| compound | symmetry | case | method | mean nearest-neighbour (NN) distance of barium for a coordination number of 16 [Å] |
|---|---|---|---|---|
| BaEuZn₄Si₃Ge | Amm2, no. 38 | superlattice with 1/1 periodicity | DFT (PBEsol) | 3.324 |